Computed values

Crystal, Symmetry, System, Functional, Result
hexagonal WSSe, No. 187, "biaxial ε_∥ = -2.4%, (0001) plane", PBE+D3(BJ), relative change in the (0001) interplanar spacing 0.877 %
tetragonal SnGe, No. 119, "biaxial ε_∥ = -0.5%, (110) plane", PET-OMAD-S (machine-learned potential), mean atomic volume 22 Å^3/atom
SnGe2SiO8, Cmmm, -, GGA-PBEsol, length of lattice vector a 6.235 Å; cell parameter along the b axis 6.347 Å; unit cell dimension c 5.866 Å; crystal density 6.010 g/cm³; nearest-neighbor distance averaged over all atoms 1.861 Å
rhombohedral InFeO3, No. 167, -, SevenNet-0 (machine-learned potential), VRH shear modulus G 46.30 GPa; aggregate Young's modulus Y (VRH) 124.5 GPa; c11 235.8 GPa; c12 162.4 GPa; c13 71.57 GPa; c33 169.1 GPa